{"formula": "AgMg2AlTe4", "sg": "I-4, no. 82", "xc": "HSE06 hybrid DFT", "computed band gap [eV]": 2.47}